{"formula": "step in which adsorbed TiCl4 and adsorbed SiH3 react to give adsorbed TiCl3 and adsorbed SiH3Cl on Si/Ti-terminated Ti5Si3(0001)", "xc": "harmonic transition-state theory on RPBE//rev-vdW-DF2", "remark": "the program warned about an electronic state; a much lower path may exist; only an estimate, as no saddle converged; further bonds break past the saddle", "log10 k_fwd (s⁻¹ per site, unit coverages) at 200 °C": -17.7, "log10 k_fwd (s⁻¹ per site, unit coverages) at 300 °C": -12.2, "log10 k_fwd (s⁻¹ per site, unit coverages) at 400 °C": -8.3, "log10 of the site-normalized backward rate constant in s⁻¹ at unit coverages, 300 °C": -18.0}
{"formula": "monoclinic ZrO2", "sg": "P21/c, no. 14", "case": "nickel on the zirconium site, N↑ − N↓ equivalent to 1 μB at q = +1 and 2 μB at q = 0", "xc": "DD-r2SCAN", "remark": "the same atoms are lower as another defect; the host also self-traps holes; such values missed their lab check", "vertical optical transition energy for hole ionization at q = +1 [eV]": 2.16}
{"formula": "amorphous Ga2O3", "case": "Ga atom (bonded to 4 O; 2.32 Å from the defect) at interstitial H (charge -1; as H on metal; nearest metals Ga at 1.6 Å, Ga at 2.3 Å, Ga at 3.0 Å, Ga at 3.1 Å and Ga at 3.2 Å)", "xc": "LAK on r2SCAN geometries", "remark": "such values missed their lab check; a learned potential made the glass; usually not the lowest form at this charge", "⁷¹Ga quadrupolar coupling constant C_Q [MHz]": -18.5}
{"formula": "TaC", "sg": "Fm-3m", "case": "Mg migration by the interstitial mechanism", "xc": "optB86b-vdW on r2SCAN geometries", "remark": "not checked against measurements", "migration energy for three-dimensional diffusion [eV]": 1.68, "transition-state solution energy of Mg, highest saddle, vs. elemental bulk Mg [eV]": 11.32}